Computed values

[r2SCAN] O vacancy next to 2 substitutional N on 2 neighboring O sites, near the interface of amorphous HfO2 on amorphous SiO2, 1.2 Å into the amorphous HfO2 from interface 1 (remark: one site in one model; a nearby site is lower; a lower state of another sort isn't counted; the same calculation in HSE06 missed its lab check): transition level above valence band of amorphous HfO2 (0/-1) = 3.44 eV